DFT results

Within r2SCAN, Ir8Ni (I4/mmm) (-1.5% uniaxial strain along [100]) is found to have a density of states within about 0.2 eV of the Fermi level of 1.031 states/eV per atom, an energy relative to the unstrained cell of 5.472 meV/atom and a uniaxial stress, positive in tension of -8.690 GPa.

Within PBEsol, V2Cu (Fmmm) (+1.6% biaxial strain in the (001) plane) is found to have a density of states within about 0.2 eV of the Fermi level of 0.854 states/eV per atom, a mean Fermi velocity of 3.260 10⁵ m/s, an energy relative to the unstrained cell of 5.050 meV/atom and a mean in-plane stress, positive in tension of 3.914 GPa.